an isolated pair of neutral Br and Pt atoms, lowest electronic state found, relative to the separate atoms by scalar-relativistic LDA (remark: not checked against measurements) => interaction energy ΔE_int at 0.35 Å 9298.8 eV, interaction energy ΔE_int at 0.4 Å 6394.4 eV, interaction energy ΔE_int at 0.45 Å 4507.8 eV, interaction energy ΔE_int at 0.5 Å 3206.9 eV, interaction energy ΔE_int at 0.6 Å 1686.0 eV, interaction energy ΔE_int at 0.7 Å 958.0 eV
Ge-Si bond breaking by F⁻(aq) in SiGe modeled as a Ge(SiH3)(OH)2-SiH3 cluster, no further explicit waters, etchant at 1 mol/L, associative path by LC-ωPBE-D3(BJ)/SMD//B3LYP-D4 (remark: this method missed its lab check; the change with temperature is unreliable; with so few waters the separated reactants lie too high, so the etchant seems too reactive; ωB97M-V's barriers for Ge and SiGe are far above those from measured etch rates) => log10 of the Eyring rate constant per bond (s⁻¹) at 80 °C and 1 M etchant 0.1
a shorted capacitor of wurtzite Al0.67Sc0.33N (0001) between Al(111) electrodes, 8 cation planes thick, ordered alloy with zigzag chains of the rarer cation, fcc Al strained to fit the film, abrupt single-domain model, with 1/3 O added for each outermost cation at its top interface, polarized away from the top interface by r2SCAN+rVV10 (remark: not checked against measurements; an electrode reconstructed) => out-of-plane polarization ratio P_mid-film/P_bulk 94 %
regular silicon-silicon bond near the interface of SiO2 on Si(001), 0.2 Å into the amorphous SiO2 from interface 2, total charge +1, reaction: Si-H-Si → Si-Si + H on a nearby anion by HSE06 + transition-state theory with a kT/h prefactor (remark: one path at one site in one model; the products have a lower arrangement; not checked against measurements) => base-10 logarithm of the reverse rate constant (s⁻¹) including zero-point energy at 125 °C -0.7, base-10 logarithm of the reverse rate constant (s⁻¹) including zero-point energy at 400 °C 5.1
GaN with Si3N4 films on its polar faces, model's 8 N atoms bonded to two Si and one H in the amorphous Si3N4 in a stack by PBEsol on HSE06 geometries (remark: atoms' shifts narrowly missed their lab check; one small model of the interface; includes this model's interface dipole) => average N 1s binding-energy shift in the initial-state approximation, referenced to the mean of the nitrogen atoms inside the GaN -0.64 eV, lower end of the range of initial-state N 1s binding energy shifts from the average line inside the GaN -1.13 eV, max. initial-state N 1s CLS (vs. GaN-interior average) -0.23 eV
gaseous Co(MeCp), name: (methylcyclopentadienyl)cobalt by ωB97M-V//ωB97X-D3(BJ) => Co(3d) character of the hole left by vertical ionisation 92 %, C(2p) character of the hole left by vertical ionisation 6 %, r_rms of the orbital vacated on vertical ionisation 1.0 Å
amorphous HfO2 surface with an OH density of 6.7 nm⁻², (cyclopentadienyl)tris(dimethylamido)hafnium adsorbed on a full inhibitor layer of butyl(dimethylamino)dimethylsilane (bound by SiMe2(nBu)(NMe2) + H* → SiC6H15* + C2H7N; 2.5 per nm²), less one molecule per cell,, 1.19 nm² cell by ωB97M-V//r2SCAN+rVV10 (remark: not checked against measurements; one patch of a glass that a learned potential made) => adsorption energy of the intact molecule, negative when bound -1.10 eV
amorphous InGaZnO_x (In/Ga/Zn molar ratio 1/3/2), Zn atom (neighbours O at 1.91, 1.92 and 2.02 Å; H at 1.87 Å; nearest metal Ga at 2.96 Å; 1.87 Å from the defect) at interstitial H (charge -1; as H on metal; nearest metals Zn at 1.9 Å, In at 1.9 Å, Ga at 2.6 Å, In at 2.8 Å and Zn at 2.8 Å) by LAK ΔSCF on r2SCAN geometries (remark: not checked against measurements; a learned potential made the glass; usually not the lowest form at this charge; includes a lasting rearrangement of the glass; without the cell's charged background, about 0.2 eV higher per unit of positive charge) => zinc 2p core-level binding energy minus its mean value in the film without defects 0.09 eV
Si3H8 adsorbed on the (111) face of NiSi terminated by both nickel and silicon and already bearing 2.6 silicon adatoms per square nanometer, 1.16 nm² cell by RPBE//rev-vdW-DF2 (remark: the same calculation in rev-vdW-DF2 missed its lab check on clean surfaces) => surface binding energy of the adsorbate, Eb (negative if bound) 0.28 eV
surface reaction Al(CH3CH(CH2)CH3)3(ads) + TiBr4(ads) → Al(CH3CH(CH2)CH3)3Br(ads) + TiBr3(ads) on Al-terminated Al3Ti(110) by harmonic transition-state theory on rev-vdW-DF2 (remark: this method missed its lab check on barriers; the program warned about an electronic state) => log10 of the site-normalized forward rate constant in s⁻¹ at unit coverages, 200 °C 7.3, log10 of the site-normalized forward rate constant in s⁻¹ at unit coverages, 300 °C 8.4, log10 of the site-normalized forward rate constant in s⁻¹ at unit coverages, 400 °C 9.2, 300 °C reverse rate constant per site at unit coverages, log10(k/s⁻¹) 8.8
zinc-blende ZnSe (No. 216), aluminum incorporated on the zinc sublattice, charge +1, Td symmetry, atom: the defect's Al, with 4 Se as neighbours by r²SCAN => Einstein wavenumber ν̃_E in the stiffest direction with the remaining atoms held fixed 323 cm^-1, second-highest vibrational wavenumber from the single-atom partial Hessian (all other atoms frozen) 323 cm^-1, lowest principal Einstein frequency of the atom with the rest of the lattice held fixed 323 cm^-1
TiF⁻ + H dissociation channel of electron attachment to an isolated TiHF molecule by ωB97M-V//ωB97X-D3(BJ) (remark: not checked against measurements) => thermodynamic threshold (T = 0 K) 1.89 eV
Si0.75Ge0.25(001)-(2×1):H, with the reaction site excluded from the H coverage, reaction SiH2Cl2(g) → SiH2Cl* + Cl* (dissociative adsorption) at the two atoms of one dimer (bare Si and bare Si), 2.41 nm² cell by r2SCAN+rVV10 (remark: not checked against measurements; one random arrangement of the alloy) => adsorption energy before reaction, E(adsorbed) − E(separated) -0.37 eV, overall reaction energy, from the separated reactants to the product -2.39 eV
4H-SiC (No. 186), complex of a carbon vacancy and arsenic incorporated on the silicon sublattice, on the hexagonal site of Si and the quasi-cubic site of C, net spin 0 μB at charge +3 and 1 μB at charge +2 by HISS + one-dimensional multiphonon theory with HSE06 coupling (remark: the pair isn't bound at some charges; the repulsion is overstated; such values missed their lab check badly, and real capture can be far faster) => direct multiphonon-emission cross section for valence-band hole capture at 300 K, q = +2 2.1e-20 cm²
amorphous oxide of In and Ga in the atomic ratio 1:1, O atom (bonded to 1 In and 2 Ga; 2.76 Å from the defect) at interstitial H (charge +1; as a hydroxyl; nearest metals Ga at 2.4 Å, In at 2.6 Å, In at 2.6 Å, In at 2.9 Å and In at 3.2 Å) by r²SCAN (remark: not checked against measurements; a learned potential made the glass; without the cell's charged background, about 0.2 eV higher per unit of positive charge; with the core hole its sign may differ) => initial-state O 1s core-level shift (CLS) from the mean O binding energy in the defect-free film 0.00 eV, change in the atom's initial-state O 1s binding energy on introducing the defect 0.02 eV
SiCl2I2(a) → SiCl2I(a) + I(a) on the Si-terminated (110) face of Mo3Si by RPBE//rev-vdW-DF2 (remark: not checked against measurements) => reaction energy with each species adsorbed separately -0.56 eV
organosilicate glass (SiCOH) with CH3/Si = 1/3 (Si30C10O55H30 model), reaction Si-CH3 + HF → Si-F + CH4 of one molecule with one Si-CH3 bond, mean over 3 typical bonds by rev-vdW-DF2 on r2SCAN+rVV10 geometries (remark: barely checked against measurements; the glass is a bond-switching model; probably about 0.2 eV too low, to judge by coupled cluster on molecules) => transition-state energy relative to the gas-phase molecule and pristine glass 1.41 eV, barrier height from the molecule's lowest-energy configuration adjacent to the bond 1.86 eV
the reaction CH2NC* → CH2* + CN* on Si-terminated NiSi2(111) by optB88-vdW//rev-vdW-DF2 (remark: not checked against measurements) => reaction energy with each species adsorbed separately -0.09 eV
reaction HfCl3(OCH2CF3)(g) + e⁻ → HfCl3⁺(g) + OCH2CF3⁻(g) + e⁻ by PBE0-D3(BJ)//ωB97X-D3(BJ) (remark: not checked against measurements) => thermodynamic threshold (T = 0 K) 10.61 eV
Si(110), with one H on each top Si atom, etch step (*Si)(*SiH)SiF2 + HF(g) + HF(g) → (*SiH)SiF3 + *SiH + HF(g) (HF breaking the Si-Si back bond, with a second HF as the proton's relay; once the site has reacted with 1 HF), 1.25 nm² cell by RPBE//r2SCAN+rVV10 (remark: not checked against measurements) => E(slab with both reactants co-adsorbed) − E(slab) − ΣE(isolated molecules) -0.31 eV, reaction energy from separated reactants to separated products -1.85 eV, final-state energy relative to the separated reactants (products still adsorbed) -1.64 eV, energy required to desorb the volatile reaction product -0.22 eV
Al3Sc (No. 221), carbon trapped by the aluminum vacancy, C next to 3 Al and 2 Sc by PBEsol on rescaled r2SCAN geometries (remark: not checked against measurements) => binding energy of interstitial carbon to the vacancy excluding ZPE (positive for attraction) 0.07 eV, energy released when the vacancy captures an interstitial C atom (positive if exothermic, with r²SCAN zero-point correction) 0.07 eV
SiICH3 adsorbed on the Si/Ti-terminated Ti5Si3(0001) surface by optB88-vdW//rev-vdW-DF2 (remark: the same calculation in rev-vdW-DF2 missed its lab check; the program warned about an electronic state) => energy of formation from CH4(g), SiH4(g), HI(g) and H2(g) -2.42 eV
appearance of O⁺ from gaseous ZrOF under electron impact (co-products: ZrF + 2 e⁻) by CCSD(T)//ωB97X-D3(BJ) (remark: not checked against measurements; a ground state's spin is unsure) => thermodynamic threshold (T = 0 K) 21.16 eV
dehydrated amorphous SiO2 surface exposing strained silicon atoms and bearing 1.4 free OH groups per square nanometer, O atom (bonded to H and C, and to Si of the surface) of intact adsorbed EtOH, coverage 0.69 per nm² by r2SCAN ΔSCF on r2SCAN+rVV10 geometries (remark: not checked against measurements; one small patch, and a learned potential made the glass; the surface is metastable, as it has a lower form) => core-level O 1s binding-energy shift (relative to O bonded to H and C in gaseous EtOH) 2.43 eV, initial-state part of the O 1s shift (relative to O bonded to H and C in gaseous EtOH) 3.70 eV, final-state (screening) part of the O 1s shift (relative to O bonded to H and C in gaseous EtOH) -1.27 eV